Within HSE06 on r2SCAN geometries, an In atom (with a share of the trapped electrons; neighbours O at 2.09, 2.13, 2.30 and 2.39 Å; nearest metal Zn at 2.49 Å; 4.04 Å from the defect) at interstitial H (charge -1; as a hydroxyl; nearest metals In at 2.3 Å, In at 2.5 Å, Zn at 2.5 Å, Zn at 2.6 Å and Zn at 2.7 Å) in amorphous In-Ga-Zn-O (In:Ga:Zn = 2:1:3) (remark: such values missed their lab check, which had only other elements; a learned potential made the glass; metals trap two of the electrons, and in HSE06 such forms are almost never as stable as charge +1) is found to have a ¹¹⁵In NQCC (C_Q) of -496 MHz and an EFG asymmetry parameter η of 0.12.
the gas-phase abstraction reaction of Nb(CH3)3Cl2 with NH2 to give Nb(CH2)(CH3)2Cl2 and NH3 was studied in PBE0-D3(BJ)//ωB97X-D3(BJ) (remark: the same calculation in ωB97M-V missed its lab check on activation energies), where its enthalpic barrier at 298 K from infinitely separated reactants along the doublet reaction path equals 7.2 kJ/mol.
An In atom (neighbours O at 2.11, 2.12, 2.14, 2.19, 2.24 and 2.38 Å; nearest metal In at 3.13 Å; 4.39 Å from the defect) at an O vacancy with one H 2.0 Å away (charge 0; as H on metal; the missing O was bonded to 3 In and 1 Zn; the metals nearest to the vacant site are In at 1.9 Å, Ga at 1.9 Å, In at 2.5 Å, In at 3.0 Å and Zn at 3.0 Å) in amorphous In-Ga-Zn-O (In:Ga:Zn = 4:1:1) was studied in LAK on r2SCAN geometries (remark: not checked against measurements; a learned potential made the glass; the structure isn't a minimum in HSE06; it may ionize in a larger cell; the isotropic part lacks core polarization; this form is never the stable one in HSE06), where its isotropic ¹¹⁵In HFCC equals 23.7 MHz, its smallest-magnitude eigenvalue of the In-115 hyperfine matrix equals 22.9 MHz, its ¹¹⁵In HFCC (intermediate-magnitude principal component) equals 23.2 MHz and its largest-magnitude eigenvalue of the In-115 hyperfine matrix equals 24.8 MHz.
Within r2SCAN+rVV10, the band of the O-H stretch of OH bonded to Hf (the 3rd highest in wavenumber of 3 such; one mode per cell) at the reacting site before the step Hf-O-H* + SiH(NMe2)3 → Hf-O-SiH(NMe2)2* + HNMe2 (earlier: HfCl4 binds at O-H and loses Cl as HCl, then H2O replaces the grafted group's Cl with OH, releasing HCl (three times)) on low-cristobalite SiO2(101) (single-silanol coverage: 4.9 nm⁻²) (cell area 1.6 nm²) (remark: such values missed their lab check in r2SCAN+rVV10) is found to have a harmonic normal-mode frequency of 3807 1/cm, an anharmonicity-corrected wavenumber (Morse model) of 3623 1/cm and a ν̃_harm with H replaced by ²H of 2771 1/cm.
Within RPBE-D3//r2SCAN+rVV10, SiMe3(NMe2) adsorbed on bare 4H-SiC(11-20) (coverage 0.93 per nm², reacted: split into SiC4H12N (on C and Si) and CH3 (on Si), 1 Si-C bond opened) (remark: the same calculation in r2SCAN+rVV10 missed its lab check; other products may be lower) is found to have a reactive adsorption energy from the gas (negative if exothermic) of -3.79 eV.
the protolytic elimination of HCl from HfCl3F + HF to form HfCl2F2 in the gas phase was studied in transition-state theory with Eckart tunneling on ωB97M-V//ωB97X-D3(BJ) (remark: this method missed its lab check on rates), where its log10 rate constant (cm3 molecule-1 s-1, 100 °C, high-P limit) equals -12.5, its log10 rate constant (cm3 molecule-1 s-1, 200 °C, high-P limit) equals -12.6, its log10 rate constant (cm3 molecule-1 s-1, 300 °C, high-P limit) equals -12.6 and its log10 rate constant (cm3 molecule-1 s-1, 400 °C, high-P limit) equals -12.6.
RuO4 adsorbed on bare MgO(100) (coverage 0.71 per nm², intact) was studied in r2SCAN+rVV10 (remark: the gap nearly closes, so it's sensitive to the cell and method), where its shortest interfacial O-Mg bond, adsorbate O to substrate Mg equals 2.13 Å and its largest change in Ru-O bond length on adsorption equals 0.029 Å.
the reactant complex of the gas-phase protolysis IrClF5 + HCl → IrCl2F4 + HF (quartet) was studied in ωB97M-V//ωB97X-D3(BJ) (remark: not checked against measurements; strong spin-orbit coupling is left out), where its 298 K enthalpy referenced to the isolated reactants equals -7.9 kJ/mol.